Simulation summary

OH adsorbed on aminated monoclinic HfO2(001), with 3.8 bridging NH2 and 3.8 bridging OH per nm², coverage 0.95 per nm², intact by ωB97M-V//r²SCAN+rVV10 (remark: not checked against measurements; the surface is metastable, as it has a lower form) → electronic adsorption energy ΔE$_{ads}$, exothermic negative -1.23 eV